Task: estimate the r2SCAN+rVV10 result for Sn₄Sb₃ (tin antimonide) (space group R3̄m).
Answer: density of states at the Fermi energy 0.31 per eV per atom

Q: What does DFT (r2SCAN) give for SrCu₆P₂ (strontium copper phosphide) (space group P4/mmm)?
A: The L* is 74, the CIELAB a* (+ red, − green) is 2, the CIELAB b* is 8 and the CIELAB chroma is 8.

Q: What does DFT (r2SCAN) give for intermetallic Sc₃Ga₄ (space group I4/mmm)?
A: The reflectivity at 450 nm is 50 %, the reflectivity at 550 nm is 47 %, the reflectivity at 633 nm is 48 % and the reflectivity at 650 nm is 49 %.

Task: estimate the DFT (r2SCAN) result for intermetallic Pd₄Au₃Zn (space group I4/mmm).
Answer: per-atom electron population of the occupied Pd(4d) states 9.5, occupied Pd 4d band centre relative to EF -2.13 eV, per-atom electron population of the occupied Au(5d) states 9.7, occupied Au 5d band centre relative to EF -3.95 eV, per-atom electron population of the occupied Zn(3d) states 10 and occupied Zn 3d band centre relative to EF -6.90 eV